At the DFT (r2SCAN) level, AlRh4Sc3 in P4/mmm shows a magnetization M of 0.0 μB/atom. According to r2SCAN+U, Cs3NiO3 in P21/c (remark: the magnetic order is undecided) has a magnetization M of 0.0 μB/atom. According to DFT (r2SCAN), YMgAu2 in Fm-3m has a magnetization M of 0.0 μB/atom. According to DFT (PBEsol), In2Ti4CN in P-3m1 has a magnetization M of 0.0 μB/atom. At the DFT (r2SCAN) level, Mg7B10O2 in R-3m shows a magnetization M of 0.0 μB/atom. At the r2SCAN+rVV10 level, KBaCu2Sb2 in Pnnm shows a magnetization M of 0.0 μB/atom. At the DFT (r2SCAN) level, AgGe2P3 in Cmc2_1 shows a magnetization M of 0.0 μB/atom. At the DFT (r2SCAN) level, TlSb2O6 in P4_2/mnm shows a magnetization M of 0.0 μB/atom. According to DFT (r2SCAN), LaOSe in I4_1/acd has a magnetization M of 0.0 μB/atom. According to r2SCAN+U, La4Cu2O9 in Pbcn has a magnetization M of 0.0 μB/atom. At the DFT (r2SCAN) level, Sc7BiSe12 in C2/m shows a magnetization M of 0.0 μB/atom. At the DFT (r2SCAN) level, Pd4LiO5 in Pmmm (remark: the magnetic order is undecided) shows a magnetization M of 0.0 μB/atom. At the r2SCAN+rVV10 level, LiSiB6 in Imma shows a magnetization M of 0.0 μB/atom. At the rev-vdW-DF2 level, Na2N in Fmmm shows a magnetization M of 0.0 μB/atom. According to DFT (r2SCAN), SrLiO in P4/nmm has a magnetization M of 0.0 μB/atom. According to HSEsol, NaCu2ScB2S6 in P-3 has a magnetization M of 0.0 μB/atom. At the DFT (r2SCAN) level, Re2Fe3Si8 in I41/a shows a magnetization M of 0.0 μB/atom. At the DFT (r2SCAN) level, Cd2MgAs2 in Ibca shows a magnetization M of 0.0 μB/atom. At the r2SCAN+rVV10 level, Ca2LuSnN in P4/mmm shows a magnetization M of 0.0 μB/atom. At the DFT (r2SCAN) level, VCs4Se4 in P-42_1c (remark: the magnetic order is undecided) shows a magnetization M of 0.1 μB/atom. According to r2SCAN+U, Mo3HfTl2O12 in R32 has a magnetization M of 0.0 μB/atom. At the DFT (r2SCAN) level, HfRhCu2 in I4/mmm shows a magnetization M of 0.0 μB/atom. At the r2SCAN+rVV10 level, SnCu2PbCaTe4 in F222 shows a magnetization M of 0.0 μB/atom. At the r2SCAN+rVV10 level, CdIn6As4Se4 in F-43m shows a magnetization M of 0.0 μB/atom.